DFT results

## SrPdF6 (space group R-3m)
PET-MAD-S 1.6+D3(BJ) (machine-learned potential) results
atomic volume: 12.9 Å³ per atom

## CaCd2ZnSe4 (space group R3m), at 4 GPa
PBEsol results
remark: without LO-TO splitting
maximum zone-center phonon frequency (no LO-TO splitting): 282 1/cm

## Mg4STe3 (space group R3m)
LDA results
calculated E_gap: 1.73 eV

## YZrF6 (space group Fm-3m), +1% uniaxial strain along [110]
PET-OMAD-S (machine-learned potential) results
atomic volume: 19.5 Å³ per atom

## Sn5Si2C (space group P3m1)
r2SCAN results
crystallographic density Dx: 5.243 g cm⁻³
mean nearest-neighbour (NN) spacing: 2.414 Å
a: 4.172 Å
lattice parameter c: 13.91 Å
⟨d⟩ from the Sn site to its 4 NNs: 2.664 Å

## Ba3Sc2O6 (space group I4/mmm)
DSH results
calculated E_gap: 4.88 eV

## NiAlGa (space group Amm2), on the lattice of NiZnGa
PBEsol results
density of electronic states g(E) within roughly 0.2 eV on either side of the Fermi level: 0.375 states/eV per atom

## CoNi5 (space group P4/mmm), +1.6% uniaxial strain along [110]
PBEsol results
atomic volume: 10.4 Å³ per atom

## BeCd4Se3Te2 (space group Imm2)
HSE06 results
remark: without LO-TO splitting
maximum zone-center phonon frequency (no LO-TO splitting): 444 1/cm

## Rh2SnPb3 (space group Pn-3m)
LDA (VWN) results
remark: doubtful: it includes the strain energy of another functional's geometry
excess enthalpy over a mechanical mixture of Fm-3m RhSn2 and Fm-3m RhPb2: 19.93 meV atom⁻¹

## nickel monoaluminide (space group P6_3/mmc)
PET-OMat-S (machine-learned potential) results
frequency of the lowest Γ-point optical mode (negative values denote imaginary frequencies): 201.1 1/cm

## LiMnSb (space group P4/nmm)
PBEsol+DMFT results
remark: not the ground state
calculated E_gap: 0.00 eV